Simulation summary

r²SCAN+rVV10 run on α-Al2O3(0001) (hydroxylated, bridging OH: 15.3 nm⁻²), band of the wag of CH2 bonded to C and Ru (mixed with the bend of OH bonded to two Al; 2 modes per cell) at the reacting site after the step Ru(dmbd)(CO)3 → Ru(dmbd)(CO)2* + CO (dmbd = 2,3-dimethylbutadiene), 1.4 nm² supercell (remark: the product may have lower forms) finished: share of the named motion in the band = 56 %
r²SCAN+rVV10 run on adsorbate-free GaN(10-10), band of the umbrella of CH3 bonded to N (mixed with the antisymmetric deformation of CH3 bonded to N; antisymmetric deformation of CH3 bonded to Si; the higher in wavenumber of 2 such; one mode per cell) at the reacting site after the step SiMe3(NMe2) → SiMe3* + NMe2*, 1.0 nm² supercell (remark: the product may have lower forms) finished: share of the named motion in the band = 48 %
r²SCAN+rVV10 run on (101)-oriented alpha-cristobalite SiO2 with 4.9 Q3 Si-OH surface sites per nm², band of the skeletal bend at Ru bonded to six C and O (mixed with the skeletal bend at C bonded to O and Ru; skeletal bend at CH bonded to two C and Ru; one mode per cell) at the reacting site after the step Ru(chd)(CO)3 → Ru(chd)(CO)2* + CO (chd = 1,3-cyclohexadiene), 1.6 nm² supercell (remark: the product may have lower forms) finished: share of the named motion in the band = 27 %
r²SCAN+rVV10 run on pristine Ru(0001) slab, band of the twist of CH2 bonded to C and three Ru (mixed with the rock of CH3 bonded to C; one mode per cell) at the reacting site before the step Et* → CH2=CH2* + H* (earlier: Et is adsorbed alone), 1.0 nm² supercell finished: share of the named motion in the band = 75 %
r²SCAN+rVV10 run on Si(100)-(2×1), with one H on each dimer atom, band of the bend of CH bonded to two C and Hf (mixed with the C-C stretch of CH bonded to two C and Hf; the highest in wavenumber of 6 such; one mode per cell) at the reacting site after the step Si-H* + Hf(MeCp)2Me(OMe) → Si-Hf(MeCp)2(OMe)* + CH4, 1.2 nm² cell (remark: the product may have lower forms) finished: share of the named motion in the band = 48 %
r²SCAN+rVV10 run on (0001) face of 4H-SiC with each surface silicon capped by a single hydrogen atom, band of the rock of CH3 bonded to N (mixed with the antisymmetric N-C stretch of CH3 bonded to N; the 2nd highest in wavenumber of 3 such; 4 modes per cell) at the reacting site after the step Si-H* + Hf(NMe2)4 → Si-Hf(NMe2)3* + HNMe2, 1.0 nm² supercell (remark: the product may have lower forms) finished: share of the named motion in the band = 62 %
r²SCAN+rVV10 run on hydroxyl-terminated monoclinic HfO2(-111) with 2.3 terminal and 2.3 bridged OH per nm², band of the torsion of OH bonded to Hf (mixed with the motion of the slab's own bonds; one mode per cell) at the reacting site before the step O-H* + Si2Cl6 → O-Si(SiCl3)Cl2* + HCl (SiCl3 = trichlorosilyl), 1.3 nm² supercell (remark: less sure, as it couples to atoms that were held) finished: share of the named motion in the band = 63 %
r²SCAN+rVV10 run on β-Si3N4(0001) with 6.0 NH2/nm² and 6.0 NH/nm², band of the symmetric Si-O stretch of O bonded to C and Si (mixed with the motion of the slab's own bonds; the lower in wavenumber of 2 such; one mode per cell) at the reacting site after the step N-H* + Si(nPr)(OMe)3 → N-Si(nPr)(OMe)2* + MeOH, 1.5 nm² supercell (remark: the product may have lower forms; less sure, as it couples to atoms that were held) finished: share of the named motion in the band = 15 %
r²SCAN+rVV10 run on bare hexagonal-structure La2O3(0001) slab, band of the antisymmetric deformation of CH3 bonded to N (mixed with the umbrella of CH3 bonded to N; 4 modes per cell) at the reacting site after the step SiMe3(NMe2) → SiMe3* + NMe2*, 1.2 nm² supercell (remark: the product may have lower forms) finished: share of the named motion in the band = 77 %
r²SCAN+rVV10 run on W(110)-(2×1)-O surface, 0.5 ML O in threefold hollows, band of the umbrella of CH3 bonded to N (mixed with the antisymmetric deformation of CH3 bonded to N; 2 modes per cell) at the reacting site after the step SiMe3(NMe2) → SiMe3* + NMe2*, 1.1 nm² supercell (remark: the product may have lower forms) finished: share of the named motion in the band = 60 %
r²SCAN+rVV10 run on pristine Ir(111) slab, band of the skeletal bend at Si bonded to three F and Ir (mixed with the Ir-Si stretch of Si bonded to three F and Ir; the higher in wavenumber of 2 such; one mode per cell) at the reacting site before the step F* + SiF3* → SiF4 (earlier: SiF4 dissociates at its bond to F), 1.0 nm² supercell finished: share of the named motion in the band = 67 %
r²SCAN+rVV10 run on otherwise H-covered Ge(001)-2×1, band of the rock of BH2 bonded to two Ge (mixed with the twist of BH2 bonded to two Ge; one mode per cell) at the reacting site after the step B2H6(g) → BH3* + BH3(g) (at the two atoms of one dimer (bare Ge and bare Ge)), 2.6 nm² cell (remark: the product may have lower forms) finished: share of the named motion in the band = 64 %